Calculated properties

HSE06 hybrid DFT gives Mn in an interstitial position in ferroelectric orthorhombic HfO₂ (remark: a lower state may be missing; less sure for a partly filled d or f shell; a charge may not be stable; the host's gap may be too narrow; this method missed its lab check) a transition level above valence band (+1/0) of 4.62 eV, a transition level below conduction band (+1/0) of 1.47 eV, a transition level above valence band (0/-1) of 4.74 eV and a transition level below conduction band (0/-1) of 1.35 eV.
HSE06 hybrid DFT predicts that a Pd-for-W substitution in O₃W (P2₁/c, monoclinic) (remark: less sure for a partly filled d or f shell; the host's gap is unsure) has a transition level above valence band (+1/-2) of 1.41 eV, a transition level below conduction band (+1/-2) of 1.75 eV, a transition level above valence band (-2/-3) of 2.27 eV and a transition level below conduction band (-2/-3) of 0.90 eV.
r2SCAN meta-GGA gives H in an interstitial position in BN (F4̄3m, cubic) (M_tot = 1 μ_B at q = 0, M_tot = 0 μ_B at q = -1, metastable state at q = 0) (remark: this method missed its lab check) a transition level above valence band (0/-1) of 3.17 eV and a transition level below conduction band (0/-1) of 1.83 eV.
HSE06 hybrid DFT predicts that a Pt-for-Ti substitution in rutile (O₂Ti) (N↑ − N↓ equivalent to 2 μB at q = +2 and 1 μB at q = +1) (remark: the spin is unsure; depends on the cell's size; the host itself traps this carrier about as well) has a transition level above valence band (+2/+1) of 0.53 eV and a transition level below conduction band (+2/+1) of 2.89 eV.
PBEsol on r²SCAN geometries predicts that an Ti atom dissolved interstitially in amorphous LaAlO₃ (averaged over cells with only the lowest-energy site of each counted) (remark: not checked against measurements; a learned potential made the glass) has a transition level above valence band (+4/+3) of 2.50 eV and a transition level above valence band (+3/+2) of 3.03 eV.
HSEsol predicts that the F-Zn pair (F_O–Zn_Al) in corundum (Al₂O₃) (lowest-energy configuration for each charge state) (remark: its two charges lie on unlike sites or axes; not checked against measurements) has a transition level above valence band (0/-2) of 7.58 eV, a pressure coefficient of the transition level's height above the valence band (0/-2) of 18 meV/GPa and a pressure coefficient of the transition level's depth below the conduction band (0/-2) of 32 meV/GPa.
HSE06 hybrid DFT gives Ni on Ga's site in zinc-blende GaSb (F-43m) (net spin 2 μB at charge -1 and 1 μB at charge -2) a transition level above valence band (-1/-2) of 0.60 eV and a transition level below conduction band (-1/-2) of 0.16 eV.
r²SCAN with HSE06 band edges predicts that interstitial Pt in Ta3N5 (Cmcm) (remark: a lower state may be missing; spin-orbit coupling matters here, and is left out; less sure for a partly filled d or f shell; a charge may not be stable) has a transition level above valence band (+4/+2) of 0.10 eV and a transition level below conduction band (+4/+2) of 2.17 eV.